Crystal; System; Theory; Remark; log₁₀ reaction probability per collision (100 °C, high-pressure limit); log₁₀ reaction probability per collision (200 °C, high-pressure limit); log₁₀ reaction probability per collision (300 °C, high-pressure limit); log₁₀ reaction probability per collision (400 °C, high-pressure limit)
gas-phase protolysis of Ir(cod)Cp by N2H4 to Ir(NH2NH)(cod) + C5H6; cod: 1,5-cyclooctadiene; transition-state theory with Eckart tunneling on ωB97M-V//ωB97X-D3(BJ); this method missed its lab check on rates; -25.6; -21.4; -18.6; -16.7
gas-phase reaction SiHCl3 + Si(CH3)3(N(CH3)2) → SiCl3N(CH3)2 + SiH(CH3)3; -; transition-state theory with Eckart tunneling on ωB97M-V//ωB97X-D3(BJ); not checked against measurements; -21.6; -18.6; -16.6; -15.2
the gas-phase protolysis Sn(CH3)4 + HCl → Sn(CH3)3Cl + CH4; -; transition-state theory with Eckart tunneling on ωB97M-V//ωB97X-D3(BJ); this method missed its lab check on rates; -15.5; -13.0; -11.3; -10.1
the gas-phase reaction HF + SiCl(OSiH3)3 → HCl + SiF(OSiH3)3; "second reactant: a molecular model of a chloride; surface modeled: silica"; transition-state theory with Eckart tunneling on ωB97M-V//ωB97X-D3(BJ); not checked against measurements; -20.1; -16.9; -14.7; -13.1
the gas-phase reaction MoO2(acac)2 + SiH(NH2)3 → MoH(O)(OSi(NH2)3)(acac)2; "second reactant: a molecular model of a hydride on nitride; surface modeled: silicon nitride; acac: acetylacetonate"; transition-state theory with Eckart tunneling on ωB97M-V//ωB97X-D3(BJ); not checked against measurements; -19.1; -16.6; -15.0; -13.9
the gas-phase ligand exchange GeH2Cl2 + SiH4 → GeH3Cl + SiH3Cl; -; transition-state theory with Eckart tunneling on ωB97M-V//ωB97X-D3(BJ); not checked against measurements; -26.3; -21.5; -18.3; -16.1
the gas-phase ligand exchange NbCl5 + GeH4 → NbHCl4 + GeH3Cl; -; transition-state theory with Eckart tunneling on ωB97M-V//ωB97X-D3(BJ); not checked against measurements; -15.8; -13.2; -11.5; -10.3
protonolysis reaction SiI(OCH3)3(g) + HI(g) → SiI2(OCH3)2(g) + CH3OH(g); -; transition-state theory with Eckart tunneling on ωB97M-V//ωB97X-D3(BJ); this method missed its lab check on rates; -16.6; -14.1; -12.4; -11.2
gas-phase protolysis SiCl(CH3)3 + CH3C(O)OH → Si(CH3)3(OC(CH3)(O)) + HCl; -; transition-state theory with Eckart tunneling on ωB97M-V//ωB97X-D3(BJ); this method missed its lab check on rates; -18.4; -15.8; -14.1; -12.9
gas-phase ligand-exchange reaction Co(CH2CHCH2)(CO)3 + AlH(CH3)2 → CoH(CO)3 + Al(CH2CHCH2)(CH3)2; -; transition-state theory with Eckart tunneling on ωB97M-V//ωB97X-D3(BJ) (ωB97X-V for some structures); not checked against measurements; -12.3; -10.8; -9.8; -9.1
gas-phase protolysis SiH3N(CH3)2 + CH3CH(CH3)OH → SiH2(N(CH3)2)(OCH(CH3)2) + H2; -; transition-state theory with Eckart tunneling on ωB97M-V//ωB97X-D3(BJ); this method missed its lab check on rates; -21.4; -18.4; -16.5; -15.0